DFT results

## gaseous Ru(C6H6)(C4H6)⁺, doublet, cation of: (benzene)(butadiene)ruthenium
ωB97X-D3(BJ) results
shortest centre–ligand Ru–C bond distance: 2.150 Å
longest center-to-ligand Ru–C distance: 2.301 Å
C4H6-Ru-C6H6 angle: 163 degrees

## amorphous Al2O3 network, reaction Al-O + HBr → Al-Br + H-O of one molecule with one Al-O bond, at one 1.72 Å bond picked for a low product, with the attacked Al bonded to 4 O, and the leaving O to 3 Al at angles of 127° and 148° to the bond, in the product
r2SCAN+rVV10 results
remark: a learned potential made the glass; other bonds change too; the molecule falls apart with no barrier; the attacked bond doesn't fully break
d(Al–O) between the attacked and leaving atoms: 1.75 Å
distance between the attacked Al and the Br of the molecule: 2.78 Å
r(Br_mol···H_transferred): 3.07 Å
separation between the departing oxygen and the hydrogen being transferred: 0.97 Å

## gaseous NbFCl4⁻, doublet, anion of: tetrachlorofluoroniobium
ωB97X-D3(BJ) results
Hirshfeld charge on Nb: 0.62 e
Hirshfeld charge on F: -0.26 e
minimum Hirshfeld charge on a single Cl atom: -0.39 e
maximum Cl partial atomic charge (Hirshfeld): -0.29 e
spin population (Hirshfeld) of the niobium atom: 0.81
spin population (Hirshfeld) of the fluorine atom: 0.00

## a-InGaZnO4 obtained at a quenching rate of 3 K ps⁻¹, O atom (bonded to 3 Ga; 2.98 Å from the defect) at interstitial H (charge -1; as H on metal; nearest metals Ga at 1.6 Å, Zn at 2.0 Å, Zn at 2.4 Å, Ga at 3.1 Å and Zn at 3.1 Å)
r2SCAN results
remark: not checked against measurements; a learned potential made the glass; usually not the lowest form at this charge; without the cell's charged background, about 0.2 eV higher per unit of positive charge; with the core hole its sign may differ
O 1s binding energy shift in the initial-state approximation, relative to the O mean in the pristine film: 0.08 eV
O 1s binding energy shift in the initial-state approximation, relative to the same atom without the defect: -0.13 eV

## Al(N(CH3)2)2I adsorbed on Al-terminated θ-CuAl2(001)
RPBE//rev-vdW-DF2 results
remark: the same calculation in rev-vdW-DF2 missed its lab check on binding energies
free energy of adsorption with harmonic vibrational contributions at 200 °C and 10 Pa: 0.32 eV
free energy of adsorption with harmonic vibrational contributions at 300 °C and 10 Pa: 0.65 eV
free energy of adsorption with harmonic vibrational contributions at 400 °C and 10 Pa: 0.97 eV

## AlF3 in amorphous form, reaction Al* + 3 F* + 3 HI(g) → Al vacancy + AlI3(g) + 3 HF(g) at a top Al atom (originally bonded to 5 F), 1.39 nm^2 surface supercell
r2SCAN+rVV10 results
remark: this method missed its lab check on which materials etch; one site of one small amorphous model
overall reaction energy, normalized per atom removed: 5.35 eV

## Ru(cyclo[CCHCHCHCHCH])(chd) adsorbed on Ru(0001) precovered with 3.8 CO per nm², 1.59 nm² cell, chd: 1,3-cyclohexadiene
optB88-vdW//rev-vdW-DF2 results
remark: the same calculation in rev-vdW-DF2 missed its lab check on clean surfaces
E_form (ref. Ru(s), CH4(g), H2(g)): 10.04 eV
weakening of adsorption relative to the clean surface (positive if weaker): -0.17 eV

## gas-phase dissociative ionization e⁻ + V(OMe)2 → V(OMe) + OCH3⁺ (rearranged) + 2 e⁻
CCSD(T)//ωB97X-D3(BJ) results
remark: not checked against measurements
minimum energy thermochemically required for the reaction at 0 K: 12.24 eV

## pristine rhodium (111) substrate, surface Rh atom (bonded to 9 Rh, and to Nb of the adsorbate; 0.1 Å below the adsorbate-free surface's top heavy atom) beside intact adsorbed NbCl5, adsorption density 1.01 nm⁻²
r2SCAN on r2SCAN+rVV10 geometries results
remark: at best metastable, as a reacted form is lower
ground-state Bader charge of Rh: -0.16 e
final-state Bader charge of Rh, including the core-hole charge: -0.24 e

## Si, interstitial Ga atom, most stable geometry for each charge state
HSE06 results
hydrostatic strain-induced shift in formation energy for charge state q = +1 at ΔV/V = -1.5%, with E_F at the valence band maximum: 139 meV
hydrostatic strain-induced shift in formation energy for charge state q = +1 at ΔV/V = +1.5%, with E_F at the valence band maximum: -135 meV
change in defect formation energy at -2% biaxial strain in the (001) plane for charge state +1, with the Fermi level at the VBM: 316 meV
change in defect formation energy at +2% biaxial strain in the (001) plane for charge state +1, with the Fermi level at the VBM: -70 meV
formation energy relative to the unstrained crystal at -1% strain under [110] uniaxial stress, charge +1, Fermi energy at the valence band edge: 125 meV
formation energy relative to the unstrained crystal at +1% strain under [110] uniaxial stress, charge +1, Fermi energy at the valence band edge: -17 meV

## gas-phase dissociation In(vinyl) → In + C2H3
ωB97M-V//ωB97X-D3(BJ) results
remark: not checked against measurements
BDE(0 K): 2.58 eV

## amorphous form of In2O3, O atom (bonded to 4 In; 3.23 Å from the defect) at an O vacancy (charge 0; the missing O was bonded to 3 In; nearest metals In at 1.5 Å, In at 2.0 Å, In at 2.3 Å, In at 3.4 Å and In at 3.6 Å)
r2SCAN results
remark: not checked against measurements; a learned potential made the glass; it may ionize in a larger cell; with the core hole its sign may differ
O 1s binding energy shift in the initial-state approximation, relative to the O mean in the pristine film: 0.34 eV
O 1s binding energy shift in the initial-state approximation, relative to the same atom without the defect: 0.10 eV